First-principles data

Ga2In2As3P under +1.9% strain; golden rule with model ε(q) on k·p from HSE with spin-orbit coupling, exact exchange interpolated by composition; log10(direct Auger coefficient C_n): -29.96 cm⁶/s; common logarithm of the Auger coefficient for the direct ehh process: -28.33 cm⁶/s